r2SCAN+rVV10 on rev-vdW-DF2 geometries gives an ordered monolayer of the phosphonic acid C12H27O3P (R-PO(OH)2 → RPO3H* + ½ H2, R = dodecyl) on uncoated θ-TaN(0001) whose outermost layer is Ta (4.48 molecules per nm², 1 per cell) (remark: this kind of calculation missed its lab check; such changes were mostly too negative) a work function difference (coated minus uncoated) of -3.40 eV.
r2SCAN+rVV10//rev-vdW-DF2 predicts that CH3CH(CH3)OH* → CH3CH(CH2)OH* + H* on Ru(0001) already carrying 2.0 × 10¹⁴ CH2CHCHCH2/cm² (1.02 nm² cell) (remark: the same calculation in rev-vdW-DF2 missed its lab check on clean surfaces' barriers) has a transition-state energy relative to the adsorbed reactant of 0.78 eV and a transition-state energy relative to that on the clean surface, both referenced to the gas phase of 0.48 eV.
LAK on r2SCAN geometries gives a Ga atom (bonded to 4 O at 1.83 to 1.86 Å) in amorphous In-Ga oxide (In:Ga = 2:1) (defect-free, quenched sample 7) (remark: such values missed their lab check; a learned potential made the glass) a gallium-71 quadrupolar coupling C_Q of -20.0 MHz.
HSE06 hybrid DFT predicts that H interstitial (H_i) near the interface, o-Hf0.5Zr0.5O2(100) on a-Al2O3 (2.1 Å into the amorphous Al2O3 from interface 2, bonded to 1 O at charge +1, bonded to 1 Al at charge -1) (remark: one site in one model; shallow levels aren't counted) has a lowest-energy charge state with the Fermi level at the valence-band maximum of orthorhombic Hf0.5Zr0.5O2 of 1 e and an equilibrium defect charge state for E_F at the orthorhombic Hf0.5Zr0.5O2 CBM of -1 e.
rev-vdW-DF2 gives the band of the Si-H stretch of SiH bonded to three Si (one mode per cell) beside the reacting site before the step SbH3(g) → SbH2* + H* (at two bonded surface atoms (bare Si and bare Si)) on otherwise H-covered Si(110) (1.3 nm² cell) an average length of the bonds undergoing the stretching vibration of 1.506 Å.
HSE06 hybrid DFT predicts that a C dopant on an Al site next to a Ca dopant on an Al site (CAl–CaAl) in sapphire (Al2O3) (charge -3, spin 1/2, about C1 symmetry, nucleus: O with 1 C at 1.41 Å, 2 Al at 1.85 to 1.92 Å and 1 Ca at 2.12 Å, 1.41 Å from the atom with the most spin) has a N_p↑ − N_p↓ in the atom's PAW sphere of 0.033 electrons.
r2SCAN+rVV10 predicts that a free-standing (101) film of 6 cation layers cut from tetragonal (P42/nmc) Hf0.5Zr0.5O2 (indexed on a 3.6 × 3.6 × 5.2 Å cell, Hf and Zr in alternate planes, bare, doped with 2 Sc for Hf and 1 O vacancy per 45 Å² cell, dopants in the outermost cation layer) (remark: not checked against measurements; the doped film is only metastable) has a solution energy of scandium for host + bixbyite Sc2O3 → Sc-doped host + monoclinic HfO2 of -0.137 eV per Sc and a change in vacuum-level offset upon doping (face nearer the dopants minus far face) of -0.22 eV.
r2SCAN meta-GGA predicts that a Ga atom (bonded to 4 O; 3.56 Å from the defect) at an O vacancy holding two H (charge +2; as one H on metal and a hydroxyl; the missing O was bonded to 1 In and 2 Ga; nearest metals Ga at 1.9 Å, In at 1.9 Å, Ga at 3.1 Å, Ga at 3.2 Å and Ga at 3.6 Å) in a-InGaZnO (In:Ga:Zn = 2:3:1) (remark: not checked against measurements; a learned potential made the glass; includes a lasting rearrangement of the glass; without the cell's charged background, about 0.2 eV higher per unit of positive charge; with the core hole its sign may differ) has an initial-state Ga 1s core-level shift (CLS) from the mean Ga binding energy in the defect-free film of 0.47 eV and a defect-induced initial-state shift in the Ga 1s binding energy of the same atom of 0.14 eV.
ωB97M-V/SMD//B3LYP-D4 predicts that the third intermediate in the aqueous cleavage of the Si-N bond of SiF3-N(SiH3)2 (a cluster model of silicon nitride) by water (helped by acetic acid) (3 further explicit waters, etchant at 1 mol/L, associative path; at this point: adduct) has a Wiberg bond index of the Si–N bond to the leaving group of 0.42, an IAO-derived charge of the silicon center of 1.99 e, a q_IAO(leaving N) of -1.10 e and a WBI(Si–O, new bond) of 0.74.
r2SCAN meta-GGA predicts that AlN:Zr with compensating cation vacancies, layered hexagonal with the layers fixed flat, cation-site fractions 6.25% Zr and 2.08% vacant (clamped to the wurtzite phase's (0001) plane at +2% biaxial strain, one quasi-random Al44Zr3N48 cell) (remark: not checked against measurements) has an energy referenced to the wurtzite film of 207.7 meV per formula unit.
DD-PBE0 on HSE06 geometries gives a substitutional Be atom next to a substitutional O atom (BeC–OC) in cubic diamond (C) (charge +1, spin 1/2, about Cs symmetry, nucleus: C with 4 C at 1.50 to 1.55 Å, 1.5 Å from the atom with the most spin) an A_iso(¹³C) of -9.43 MHz, a b(¹³C) (where A∥ = a + 2b) of 2.13 MHz and an integrated spin magnetization in the atom's Voronoi volume of 0.007 electrons.
RPBE//rev-vdW-DF2 gives the reaction CoH(PF3)4* → CoH(PF3)3* + PF3* on Co/Si-terminated CoSi(100) precovered with 10.2 H per nm² (1.56 nm² cell) (remark: only an estimate, as no saddle converged; the clean surface's value is doubtful) a transition-state energy relative to that on the clean surface, both referenced to the gas phase of 2.11 eV.